compound; case; method; remark; standard reduction potential vs SHE [V]
the aqueous half-reaction [WO2Cl(OH)2(H2O)]⁻ + H⁺ + e⁻ ⇌ [WOCl(OH)3(H2O)]⁻; -; LC-ωPBE-D3(BJ)/SMD//B3LYP-D4 with no outer waters; "the same calculation in ωB97M-V/SMD missed its lab check; the method's mean absolute error on like measurements is 0.44 V"; -0.29
aqueous half-reaction [TeOF2(OH)3]⁻ + 2 H⁺ + 2 e⁻ ⇌ [TeF2(OH)3]⁻ + H2O; -; r2SCAN-D4/SMD//B3LYP-D4 with 12 explicit outer waters; the method's mean absolute error on like measurements is 0.30 V; 1.01
aqueous [AsO2(HPO4)(OH)]²⁻/[As(PO4)(OH)2]²⁻ couple (2 H⁺ and 2 e⁻ consumed, H2O released); ligand, in any protonation state: phosphate; DLPNO-CCSD(T)/CBS//B3LYP-D4 plus ωB97M-V/SMD solvation with no outer waters; "the same calculation in ωB97M-V/SMD missed its lab check; the method's mean absolute error on like measurements is 0.29 V"; 0.51
the aqueous half-reaction [Ru(C2H6O7P2)(H2O)4]⁺ + e⁻ ⇌ [Ru(C2H6O7P2)(H2O)4]; ligand, in any protonation state: 1-hydroxyethane-1,1-diphosphonate; LC-ωPBE-D3(BJ)/SMD//B3LYP-D4 with no outer waters and a literature proton hydration energy; "the same calculation in ωB97M-V/SMD missed its lab check; the method's mean absolute error on like measurements is 0.44 V"; 0.13
half-reaction [WO2Cl(OH)(H2O)2](aq) + H⁺(aq) + e⁻ ⇌ [WOCl(OH)2(H2O)2](aq); -; r2SCAN-D4/SMD//B3LYP-D4 with 12 explicit outer waters; the method's mean absolute error on like measurements is 0.30 V; -0.59
aqueous [SbOF3(OH)2]²⁻/[SbF3(OH)2]²⁻ couple (2 H⁺ and 2 e⁻ consumed, H2O released); -; PBE0-D3(BJ)/SMD//B3LYP-D4 with no outer waters; "the same calculation in ωB97M-V/SMD missed its lab check; the method's mean absolute error on like measurements is 0.38 V"; 0.54
aqueous redox couple [GeF2(OH)4]²⁻/[GeOF2]²⁻, written as [GeF2(OH)4]²⁻ + 2 H⁺ + 2 e⁻ ⇌ [GeOF2]²⁻ + 3 H2O; -; ωB97M-V/SMD//B3LYP-D4 with 12 explicit outer waters; the method's mean absolute error on like measurements is 0.19 V; -0.40
electrode reaction [TiCl4(H2O)2](aq) + e⁻ → [TiCl4(H2O)2]⁻(aq); -; ωB97M-V/SMD//B3LYP-D4 with 12 explicit outer waters; the method's mean absolute error on like measurements is 0.19 V; 0.72
aqueous reduction [PtCl2(OH)2(H2O)2] + 2 e⁻ → [PtCl2(OH)2]²⁻ + 2 H2O; -; r2SCAN-D4/SMD//B3LYP-D4 with 12 explicit outer waters; the method's mean absolute error on like measurements is 0.30 V; 0.53
aqueous reduction [PtCl(OH)3(H2O)2] + 2 e⁻ → [PtCl(OH)3]²⁻ + 2 H2O; -; DLPNO-CCSD(T)/CBS//B3LYP-D4 plus ωB97M-V/SMD solvation with no outer waters and a literature proton hydration energy; "the same calculation in ωB97M-V/SMD missed its lab check; the method's mean absolute error on like measurements is 0.29 V"; 0.51
aqueous half-reaction [Cu(CH5N)(H2O)5]²⁺ + e⁻ ⇌ [Cu(CH5N)(H2O)3]⁺ + 2 H2O; ligand, in any protonation state: methylamine; ωB97M-V/SMD//B3LYP-D4 with no outer waters and a literature proton hydration energy; "this method missed its lab check; the method's mean absolute error on like measurements is 0.49 V"; 0.66
single-electron reduction of neutral [WO2F2(H2O)2] to [WOF2(OH)2]⁻ with dissociation of H2O (aq); -; r2SCAN-D4/SMD//B3LYP-D4 with no outer waters and a literature proton hydration energy; "the same calculation in ωB97M-V/SMD missed its lab check; the method's mean absolute error on like measurements is 0.26 V"; -0.81
the aqueous half-reaction [MoO3Cl2(H2O)]²⁻ + H⁺ + e⁻ ⇌ [MoOCl2(OH)3]²⁻; -; PBE0-D3(BJ)/SMD//B3LYP-D4 with no outer waters; "the same calculation in ωB97M-V/SMD missed its lab check; the method's mean absolute error on like measurements is 0.38 V"; 0.01
the aqueous half-reaction [MoO2F(OH)(H2O)2] + e⁻ ⇌ [MoOF(OH)3(H2O)]⁻; -; LC-ωPBE-D3(BJ)/SMD//B3LYP-D4 with no outer waters and a literature proton hydration energy; "the same calculation in ωB97M-V/SMD missed its lab check; the method's mean absolute error on like measurements is 0.44 V"; 0.02
the aqueous half-reaction [GeF(OH)3(H2O)] + 2 e⁻ ⇌ [GeOF(OH)]²⁻ + 2 H2O; -; r2SCAN-D4/SMD//B3LYP-D4 with 12 explicit outer waters; the method's mean absolute error on like measurements is 0.30 V; -0.86
electrode reaction [WOF3(OH)(H2O)](aq) + e⁻ → [WOF3(OH)(H2O)]⁻(aq); -; PBE0-D3(BJ)/SMD//B3LYP-D4 with 12 explicit outer waters; the method's mean absolute error on like measurements is 0.19 V; -0.42
single-electron reduction of the [WO2F3(OH)]²⁻ anion to [WO2F3(OH)]³⁻ in water; -; PBE0-D3(BJ)/SMD//B3LYP-D4 with 12 explicit outer waters; the method's mean absolute error on like measurements is 0.19 V; -1.35
the aqueous half-reaction [Cu(C2H4NO2)(H2O)3]⁺ + e⁻ ⇌ [Cu(C2H4NO2)(H2O)] + 2 H2O; ligand, in any protonation state: acetohydroxamate; ωB97M-V/C-PCM//B3LYP-D4 with no outer waters and a literature proton hydration energy; the same calculation in ωB97M-V/SMD missed its lab check; 0.23
reduction of [SnCl2(OH)2(H2O)2] to [SnCl2(H2O)] in aqueous solution, taking up 2 H⁺ and 2 e⁻ and releasing 3 H2O; -; PBE0-D3(BJ)/SMD//B3LYP-D4 with 12 explicit outer waters; the method's mean absolute error on like measurements is 0.19 V; 0.37
aqueous half-reaction [WO2F2(OH)(H2O)]⁻ + H⁺ + e⁻ ⇌ [WOF2(OH)2]⁻ + H2O; -; ωB97M-V/C-PCM//B3LYP-D4 with no outer waters; the same calculation in ωB97M-V/SMD missed its lab check; -0.47
aqueous-phase redox equilibrium [As(C2O4)(OH)4]⁻ + 2 e⁻ + 2 H⁺ ⇌ [As(C2O4)(OH)2]⁻ + 2 H2O; ligand, in any protonation state: oxalate; PBE0-D3(BJ)/SMD//B3LYP-D4 with 12 explicit outer waters; the method's mean absolute error on like measurements is 0.19 V; 0.55
aqueous redox couple [Sn(C6H4O2)(OH)4]²⁻/[Sn(C6H4O2)(OH)2]²⁻, written as [Sn(C6H4O2)(OH)4]²⁻ + 2 H⁺ + 2 e⁻ ⇌ [Sn(C6H4O2)(OH)2]²⁻ + 2 H2O; ligand, in any protonation state: catecholate; PBE0-D3(BJ)/SMD//B3LYP-D4 with 12 explicit outer waters; the method's mean absolute error on like measurements is 0.19 V; -0.11
aqueous-phase redox equilibrium [As(C6H4O2)(OH)4]⁻ + 2 e⁻ + 2 H⁺ ⇌ [AsO(C6H4O2)]⁻ + 3 H2O; ligand, in any protonation state: catecholate; PBE0-D3(BJ)/SMD//B3LYP-D4 with no outer waters; "the same calculation in ωB97M-V/SMD missed its lab check; the method's mean absolute error on like measurements is 0.38 V"; 0.48
the aqueous half-reaction [WO2F(OH)2(H2O)]⁻ + e⁻ ⇌ [WOF(OH)4]²⁻; -; ωB97M-V/SMD//B3LYP-D4 with no outer waters and a literature proton hydration energy; "this method missed its lab check; the method's mean absolute error on like measurements is 0.49 V"; -1.15